DFT results

[PET-OMAD-S (machine-learned potential)] ScPt2Al3 (P6/mmm, #191): shear modulus (Hill average) = 67.83 GPa, Young's modulus (Hill average) = 174.0 GPa, elastic constant C11 = 195.2 GPa, elastic constant C12 = 79.25 GPa, elastic constant C13 = 91.09 GPa, elastic constant C33 = 323.4 GPa
[PBEsol] Zr4RuAlN2 (P-6m2, #187): energy of formation = -1.11 eV/atom
[PBEsol] MgZr (P4/nmm, #129): density of states within about 0.2 eV of the Fermi level = 0.641 states/eV per atom, mean Fermi velocity = 4.324 10⁵ m/s, Drude plasma energy (mean over directions) = 4.312 eV, Drude plasma energy (in the basal plane) = 4.582 eV, Drude plasma energy (along c) = 3.713 eV, resistivity times mean free path, ρλ (mean over directions) = 14.42 10⁻¹⁶ Ω m²
[B1WC] chalcopyrite zinc tin nitride: theoretical smallest direct gap = 1.066 eV
[PBEsol] Mo2TiSi3 (Amm2, #38), ε_[010] = -1.5%, uniaxial: density of states within about 0.2 eV of the Fermi level = 0.157 states/eV per atom, energy relative to the unstrained cell = 3.185 meV/atom, uniaxial stress, positive in tension = -4.936 GPa
[PBEsol] ReNi5 (Cmmm): density of states within about 0.2 eV of the Fermi level = 0.998 states/eV per atom, shear modulus (Hill average) = 114.8 GPa, Young's modulus (Hill average) = 300.1 GPa, Poisson's ratio (Hill average) = 0.307, longitudinal speed of sound in a polycrystal = 5.850 km/s, transverse speed of sound in a polycrystal = 3.086 km/s
[PBEsol] NbMoN2 (Pmc2_1, #26): bulk modulus = 358 GPa
[PET-OMat-S (machine-learned potential)] CsMgCuSe2 (Cmme, #67): volume = 29.7 Å³/atom
[rMS-RPBEl] AuCu2Zn (P4/mmm, #123): energy of formation = -0.15 eV/atom
[PBEsol] Mg6ZnS2Se5 (R3m): elastic Debye temperature = 265.1 K
[rSCAN] Mg2TiSn (P4/mmm, #123): density of states within about 0.2 eV of the Fermi level = 0.557 states/eV per atom, mean Fermi velocity = 3.984 10⁵ m/s
[PBEsol] Y2CuGa (Fm-3m, #225): volume = 21.3 Å³/atom